DFT results

Formula & Case & Functional & Remark & C_Q (e²qQ/h) of ¹¹⁵In [MHz] \\
\hline
amorphous phase of In-Ga-Zn-O with 1:4:1 cation stoichiometry & In atom (bonded to 5 O; 2.59 Å from the defect) at interstitial H (charge +1; as a hydroxyl; nearest metals Ga at 2.4 Å, Ga at 2.6 Å, In at 2.6 Å, Zn at 2.8 Å and In at 3.3 Å) & LAK on r2SCAN geometries & such values missed their lab check, which had only other elements; a learned potential made the glass; includes a lasting rearrangement of the glass & 242 \\